First-principles data

- wurtzite GaN [P6₃mc, hexagonal], Fe replacing Ga paired with In replacing Ga, charge +1, spin 2, about Cs symmetry, nucleus: Ga with 4 N at 1.93 to 1.99 Å, 3.24 Å from the atom with the most spin, mean of 2 alike: HSE06 (remark: the isotropic part lacks core polarization) principal value of A(⁶⁹Ga) closest to zero 11.7 MHz, gallium-69 hyperfine parameter along the principal axis of second-strongest coupling 12.4 MHz, largest-magnitude principal value of the ⁶⁹Ga hyperfine tensor 14.8 MHz
- zinc-blende GaP [F-43m], Os on Ga's site, charge 0, spin 1/2, about C3v symmetry, nucleus: Ga with 4 P at 2.36 to 2.37 Å, 3.93 Å from the atom with the most spin, mean of 3 alike: HSE06 (remark: the isotropic part lacks core polarization) principal value of A(⁶⁹Ga) closest to zero 186 MHz, gallium-69 hyperfine parameter along the principal axis of second-strongest coupling 188 MHz, largest-magnitude principal value of the ⁶⁹Ga hyperfine tensor 215 MHz